Q: What does harmonic transition-state theory on rev-vdW-DF2 give for the decomposition of surface-bound AlF3 to surface-bound AlF2 and fluorine adatom on Mo(321) (remark: this method missed its lab check on barriers)?
A: The log10 of the forward rate constant in s⁻¹ at 200 °C is 9.6, the log10 of the forward rate constant in s⁻¹ at 300 °C is 10.2, the log10 of the forward rate constant in s⁻¹ at 400 °C is 10.7, the log10 kb (s⁻¹ per site, unit coverages) at 300 °C is 8.2 and the log10 of the reactive sticking coefficient at 300 °C is 0.0.